Mo2Se3Te (space group P3m1), +0.75% biaxial strain in the (0001) plane by r²SCAN -> directional harmonic mean hole mass ⟨1/m_h*⟩⁻¹ 0.989 mₑ